Computed values

## P63/mmc Ti(0001) on I41/a CaWO4(112), fit 3
r²SCAN+rVV10 results
remark: this method failed a lab check: work of separation
work of separation: 3.07 J m⁻²

## Pnma SrSnO3(010) on Fm-3m CaSe(100)
r²SCAN+rVV10 results
work of separation: 1.98 J m⁻²
minimum distance across the interface d<sub>min</sub>: 2.38 Å
dipole-induced potential shift at the interface: -0.626 eV

## Cu(100) (Fm-3m) grown on CaWO<sub>4</sub>(001) (I4<sub>1</sub>/a), coincidence cell 2
r²SCAN+rVV10 results
remark: this method failed a lab check: work of separation
work of separation: 0.601 J m⁻²

## F-43m InSb(110) on R-3m RbLaO2(10-14)
r²SCAN+rVV10 results
work of separation: 0.479 J m⁻²
minimum distance across the interface d<sub>min</sub>: 2.09 Å
dipole-induced potential shift at the interface: 1.97 eV

## Ag<sub>3</sub>Sn(001) (Pmmn) grown on TeO<sub>3</sub>(10-11) (R-3c)
r²SCAN+rVV10 results
remark: this method failed a lab check: work of separation
work of separation: 2.21 J m⁻²

## Fm-3m NaCl(110) on I-42d ZnCN2(110)
r²SCAN+rVV10 results
work of separation: 0.434 J m⁻²
minimum distance across the interface d<sub>min</sub>: 2.37 Å
dipole-induced potential shift at the interface: -0.710 eV

## SnF<sub>4</sub>(001) (I4/mmm) grown on MgSe<sub>2</sub>(100) (Pa-3)
r²SCAN+rVV10 results
work of separation: 0.520 J m⁻²
minimum distance across the interface d<sub>min</sub>: 1.95 Å
dipole-induced potential shift at the interface: 2.01 eV

## R-3m KYS2(10-14) on R-3m RbLuS2(10-14)
r²SCAN+rVV10 results
work of separation: 1.07 J m⁻²
minimum distance across the interface d<sub>min</sub>: 2.72 Å
dipole-induced potential shift at the interface: 0.116 eV